{"compound": "ordered Hf4.5Ti0.5N2", "space_group": "P-1", "system": "near configuration", "method": "DFT-r2SCAN", "shortest Ti–Ti distance [Å]": 2.925}
{"compound": "Hf7TiZn2Ge2C4", "space_group": "Aem2", "system": "far pair", "method": "DFT-r2SCAN", "shortest Ti–Ti distance [Å]": 5.732}
{"compound": "Ta11TiAl3C9", "space_group": "Cm", "system": "intermediate pair", "method": "DFT-r2SCAN", "shortest Ti–Ti distance [Å]": 5.403}
{"compound": "TiCo7Al8", "space_group": "Cmmm", "system": "intermediate pair", "method": "DFT-r2SCAN", "remark": "doubtful", "shortest Ti–Ti distance [Å]": 4.015}